Computed values

crystal	space group	theory	thermoelastic relaxation strength at room temperature (HSE06) [parts per thousand]
Zn<sub>4</sub>P<sub>6</sub>N<sub>12</sub>S	I-43m	derived from first-order quasi-harmonic phonons in HSE06 (with r2SCAN's k-mesh correction)	2.12
Sc<sub>4</sub>Y<sub>2</sub>Si<sub>6</sub>O<sub>21</sub>	C2/m	derived from first-order quasi-harmonic phonons in HSE06 (with r2SCAN's k-mesh correction)	1.43
YLa<sub>2</sub>Si<sub>6</sub>N<sub>11</sub>	P4bm	derived from first-order quasi-harmonic phonons in HSE06 (with r2SCAN's k-mesh correction)	2.18
AlSi2ON3	P21/m	derived from first-order quasi-harmonic phonons in HSE06 (with r2SCAN's k-mesh correction)	0.35
Mg4B6O12Te	I-43m	derived from first-order quasi-harmonic phonons in HSE06 (with r2SCAN's k-mesh correction)	1.37
BeZnSiO<sub>4</sub>	R3	derived from first-order quasi-harmonic phonons in HSE06 (with r2SCAN's k-mesh correction)	1.20
LaSi<sub>3</sub>N<sub>5</sub>	P2<sub>1</sub>2<sub>1</sub>2<sub>1</sub>	derived from first-order quasi-harmonic phonons in HSE06 (with r2SCAN's k-mesh correction)	3.36
Si2ON2	Cmc21	derived from first-order quasi-harmonic phonons in HSE06 (with r2SCAN's k-mesh correction)	0.13